At the vdW-DF-C09 level, HfMgP2Ti2 in I4mm, No. 107 shows a calculated band gap Eg of 0.00 eV.

According to HSE06, AgLuSSe in C2/m, No. 12 has a calculated band gap Eg of 2.67 eV.

At the r2SCAN+D3(BJ) level, C3H5N9 in P-1, No. 2 shows a calculated band gap Eg of 3.52 eV.

According to PBEsol, Al2MoTi3 in P-3m1, No. 164 (-1.5% uniaxial strain parallel to [0001]) has a calculated band gap Eg of 0.00 eV.